1. substrate-free HfO2 film 5 cation layers thick, cut parallel to the (111) plane of the monoclinic P21/c crystal, with 4 × (O added as a peroxide) on each face per 49 Å² cell: r²SCAN on r²SCAN+rVV10 geometries (remark: not checked against measurements) γ_surf (mean of both faces, relative to the crystal and free O2 at 0 K) 2.19 J/m², total energy referenced to the bulk monoclinic (P21/c) crystal and isolated O2 molecules at T = 0 K 665.1 meV per cation, adsorption energy per O atom as peroxide, relative to the bare film and O2 (negative if favorable) 0.535 eV, abs(E_vac(top face) − E_vac(bottom face)) 0.01 eV
2. a free-standing (112) film of 8 cation layers cut from tetragonal (P42/nmc) Hf0.5Zr0.5O2, indexed on a 3.6 × 3.6 × 5.2 Å cell, Hf and Zr in alternate planes, with 4 H2O taken up on each face per 37 Å² cell: one-shot HSE06 on r²SCAN+rVV10 orbitals and geometries (remark: the same calculation in r2SCAN+rVV10 missed its lab check; it may have no barrier to the lower form; only metastable) γ_surf (mean of both faces, relative to the crystal and free H2O at 0 K) -0.40 J/m²
3. substrate-free ZrO2 film 5 cation layers thick, cut parallel to the (111) plane of the monoclinic P21/c crystal, with 6 H2O taken up on each face per 49 Å² cell: LDA on r²SCAN+rVV10 geometries (remark: the same calculation in r2SCAN+rVV10 missed its lab check) γ_surf (mean of both faces, relative to the crystal and free H2O at 0 K) -1.25 J/m², total-energy change on adsorption per H2O added to the pristine slab (negative if stabilizing) -1.424 eV